Calculated properties

When a S_Te× center in orthorhombic Mo1 S3 Te1 W1 in Imm2, No. 44 (24-atom simulation cell, with respect to the elemental phases) is calculated with r2SCAN+rVV10 (remark: doubtful: it includes the strain energy of another functional's geometry), the ΔEf is -1.61 eV. When trigonal tin(II) iodide in P-3m1, No. 164 is calculated with PBE+D3(BJ), the average high-frequency dielectric constant is 7.042 and the directionally averaged long-wavelength refractive index is 2.654. We ran r2SCAN+D3(BJ) on a 2D slab of γ-gallium selenide (1-layer-thick film) and found that its nearest-neighbor distance averaged over all atoms is 2.446 Å, its thickness excluding van der Waals radii is 4.755 Å and its cell length a is 3.752 Å. Experimentally, GaAs (F-43m) has a surface energy of 0.76 J/m² ((110) face, fracture surface energy). We ran DFT (LDA) on the WZ gallium arsenide (10-10) surface (3.5 Å thin film) (remark: doubtful: it includes the strain energy of another functional's geometry) and found that its surface formation energy is 0.59 J m⁻².